Computed values

Q: What does transition-state theory on r2SCAN+rVV10 give for MoCl5 adsorbed on a full inhibitor layer of aniline (bound by aniline → C6H6N* + ½ H2; 4.5 per nm²), less one molecule per cell, on TiN (100), bare (1.78 nm² surface unit cell) (remark: not checked against measurements; the adsorbed precursor is ionized, so this holds only at about one per cell; with estimated vibrations)?
A: The k<sub>B</sub> T² d ln k<sub>des</sub>/dT for molecular desorption at 400 °C is 1.50 eV, the base-10 logarithm of the Arrhenius A factor for non-dissociative desorption in s⁻¹ at 400 °C is 16.8, the log10 k<sub>des</sub> (k<sub>des</sub> in s⁻¹) for desorption of the intact molecule at 250 °C is 2.4, the log10 k<sub>des</sub> (k<sub>des</sub> in s⁻¹) for desorption of the intact molecule at 400 °C is 5.6 and the log10 k<sub>des</sub> (k<sub>des</sub> in s⁻¹) for desorption of the intact molecule at 550 °C is 7.6.

Q: What does transition-state theory on r2SCAN+rVV10 give for aniline adsorbed on amorphous Si<sub>3</sub>N<sub>4</sub> surface with 4.3 NH<sub>2</sub> nm⁻² and 4.3 NH nm⁻² (1.16 nm² surface unit cell) (remark: not checked against measurements; one patch of a glass that a learned potential made; the reference surface relaxed to a lower form; the slab has a lower form)?
A: The k<sub>B</sub> T² d ln k<sub>des</sub>/dT for molecular desorption at 250 °C is 0.78 eV, the base-10 logarithm of the Arrhenius A factor for non-dissociative desorption in s⁻¹ at 250 °C is 17.1, the log10 k<sub>des</sub> (k<sub>des</sub> in s⁻¹) for desorption of the intact molecule at 150 °C is 7.8, the log10 k<sub>des</sub> (k<sub>des</sub> in s⁻¹) for desorption of the intact molecule at 250 °C is 9.6, the log10 k<sub>des</sub> (k<sub>des</sub> in s⁻¹) for desorption of the intact molecule at 350 °C is 10.8 and the log10 k<sub>des</sub> (k<sub>des</sub> in s⁻¹) for desorption of the intact molecule at 450 °C is 11.7.